- SiCl4 adsorbed on Si-terminated NiSi2(111) precovered with 5.2 CH2CHCH2 per nm², 1.15 nm² cell: rev-vdW-DF2 (remark: the surface itself rearranges; the layer has a lower arrangement that the search missed; the search may have missed a lower arrangement of the layer) sum of net atomic Bader charges over the adsorbate -0.01 e, change in work function due to adsorption -0.05 eV, highest harmonic wavenumber of the adsorbate 589 1/cm